Computed values

According to PBEsol, Sn<sub>2</sub>Ir (space group Fm-3m) has a density of electronic states g(E) within roughly 0.4 eV on either side of the Fermi level of 0.435 states/eV per atom. At the r2SCAN level, Ni<sub>2</sub>Pt<sub>2</sub>TiHf<sub>2</sub>As<sub>4</sub> (space group Pm) shows a density of electronic states g(E) within roughly 0.4 eV on either side of the Fermi level of 0.322 states/eV per atom. According to r2SCAN-L, a Cl dopant on a C site (site 5 of 7) in Nb<sub>3</sub>TaTi<sub>3</sub>C<sub>7</sub> (space group R3m) (14.3% Cl doping) has a density of electronic states g(E) within roughly 0.4 eV on either side of the Fermi level of 0.390 states/eV per atom. According to HSE06, a neutral Cu vacancy (next to 2 Ag, 6 Co and 4 Cu) in Cu<sub>3</sub>Ag<sub>2</sub>Co<sub>3</sub> (space group Cm) (supercell size: 24 atoms) has a density of electronic states g(E) within roughly 0.4 eV on either side of the Fermi level of 0.271 states/eV per atom.